Computed values

the gas-phase reaction Sr(OiPr)2 → Sr(OiPr) + OiPr was studied in PBE0-D3(BJ), where its reactant Sr-O distance to the leaving group equals 2.152 angstrom, its total WMBO to the leaving ligand equals 0.33, its relaxed force constant of the breaking bond equals 199 N/m, its Bader fragment charge of the leaving ligand before dissociation equals -0.82 e and its unrelaxed electronic dissociation energy equals 377 kJ mol⁻¹.